Simulation summary

## indium gallium zinc oxide (P2/m, No. 10), F_i, ordered-cation model, N↑ − N↓ equivalent to 1 μB at q = 0 and 0 μB at q = -1
r²SCAN results
remark: from an extrapolated curve; such values missed their lab check
relaxation energy (charge 0, from the geometry of charge -1): 0.94 eV
Huang Rhys factor (charge 0, from the geometry of charge -1): 45

## SiMe3Cl adsorbed on amorphous SiO2 with 4.1 OH per nm², coverage 0.69 × 10¹⁴ cm⁻², molecular state
RPA@PBEsol//r2SCAN+rVV10 results
remark: not checked against measurements; one small patch, and a learned potential made the glass; the surface is metastable, as it has a lower form
adsorption energy (negative if bound): -0.61 eV

## dissociation of adsorbed Ru(CH3C(O)CHC(CH2)O) into Ru* and CH3C(O)CHC(CH2)O* on Ru(10-11)
harmonic transition-state theory on r2SCAN+rVV10//rev-vdW-DF2 results
remark: the same calculation in rev-vdW-DF2 missed its lab check on barriers
log10 of the forward rate constant in s⁻¹ (200 °C): 5.7
log10 of the forward rate constant in s⁻¹ (300 °C): 7.0
log10 of the forward rate constant in s⁻¹ (400 °C): 7.9
log10 of the backward rate constant in s⁻¹ (300 °C, per site at unit coverages): 5.0

## freestanding (101)-oriented HfO2 thin film 8 cation layers thick, cut from the ferroelectric orthorhombic Pca2_1 phase, P ∥ c, OH⁻(ads) on the P+ face and H⁺(ads) on the P− face, 2 of each per 36 Å² cell
one-shot HSE06 on r2SCAN+rVV10 orbitals and geometries results
remark: not checked against measurements
energy of the crystal that it was cut from relative to the bulk monoclinic (P21/c) phase: 71.9 meV per cation